First-principles data

chalcopyrite ZnSiAs2
functional: HSE06 with spin-orbit coupling where it matters, over all directions
electron effective mass: 0.35 electron masses

KTlSiSe3 (C2/m)
functional: r²SCAN+rVV10, without spin-orbit coupling, over all directions
electron effective mass: 0.95 electron masses

SrTa2Sb2O9 (I4/mmm)
functional: r²SCAN, without spin-orbit coupling, over all directions
electron effective mass: 0.58 electron masses

CdGe2O5 (P-1)
functional: r²SCAN+rVV10, without spin-orbit coupling, over all directions
electron effective mass: 0.27 electron masses

BiTa2O6F (Imma)
functional: HSE06 with spin-orbit coupling where it matters, over all directions
electron effective mass: 0.83 electron masses

Cu3VSe2S2 (Cmm2)
functional: r²SCAN, without spin-orbit coupling, over all directions
electron effective mass: 2.13 electron masses

AgGa3As2Se2 (P-4m2)
functional: HSE06 with spin-orbit coupling where it matters, over all directions
electron effective mass: 0.09 electron masses

MgTiN2 (I41/amd)
functional: DFT (r2SCAN)
electron effective mass: 0.33 electron masses

ZnIn4P4S (R3m)
functional: HSE06 with spin-orbit coupling where it matters, over all directions
electron effective mass: 0.12 electron masses

Zn2Sn2AsP3 (C2)
functional: HSE06 with spin-orbit coupling where it matters, over all directions
electron effective mass: 0.10 electron masses

TlSe-type TlInS2
functional: HSE06 with spin-orbit coupling where it matters, over all directions
electron effective mass: 0.40 electron masses

Ga2S5 (C2/c)
functional: r²SCAN, over all directions
electron effective mass: 0.56 electron masses

BaZnGeSe4 (Ama2)
functional: HSE06 with spin-orbit coupling where it matters, over all directions
electron effective mass: 0.44 electron masses

K2Zn3SiAs4 (C222)
functional: HSE06 with spin-orbit coupling where it matters, over all directions
electron effective mass: 0.26 electron masses

Li2TeCl6 (P-31m)
functional: r²SCAN+rVV10, without spin-orbit coupling, over all directions
electron effective mass: 0.86 electron masses

CuAl3Sb2Te2 (P-4m2)
functional: HSE06 with spin-orbit coupling where it matters, over all directions
electron effective mass: 0.25 electron masses

ordered ZnTe0.875S0.125 (F-43m)
functional: DFT (r2SCAN)
electron effective mass: 0.17 electron masses

Na2ReBr6 (R-3)
functional: HSE06 with spin-orbit coupling where it matters, over all directions
remark: without spin-orbit coupling
electron effective mass: 4.44 electron masses

corundum-type In2O3 (R-3c)
functional: r²SCAN+rVV10, without spin-orbit coupling, over all directions
electron effective mass: 0.20 electron masses
experiment: In2O3 (Ia-3): electron mass 0.3 m_e (crystalline)

IrSb2 (P21/c)
functional: r²SCAN, without spin-orbit coupling, over all directions
electron effective mass: 0.75 electron masses

hexagonal YGaO3 (P63cm)
functional: r²SCAN, without spin-orbit coupling, over all directions
electron effective mass: 0.41 electron masses

HgGa4As4S (R3m)
functional: HSE06 with spin-orbit coupling where it matters, over all directions
electron effective mass: 0.08 electron masses

BaTiF6 (Fm-3m)
functional: r²SCAN+U+rVV10, without spin-orbit coupling, over all directions
electron effective mass: 7.64 electron masses

BeCdGe2As4 (I-4)
functional: HSE06 with spin-orbit coupling where it matters, over all directions
electron effective mass: 0.23 electron masses